Simulation summary

## Cu<sub>4</sub>RhTa (F-43m, cubic)
HSE06 results
E<sub>f</sub>: -0.12 eV atom⁻¹

## Tl<sub>2</sub>Zn<sub>3</sub>Se<sub>6</sub> (R3, rhombohedral)
PBEsol results
single-crystal elastic constant C44: 14.49 GPa
highest Γ-point phonon frequency of the simulation cell: 233.2 cm-1
ν (Hill average): 0.301
longitudinal wave velocity of the polycrystalline aggregate: 3.244 km s⁻¹
transverse sound velocity v<sub>t</sub> of the polycrystalline aggregate: 1.732 km s⁻¹
Debye temperature Θ<sub>D</sub> from the average sound velocity: 196.1 K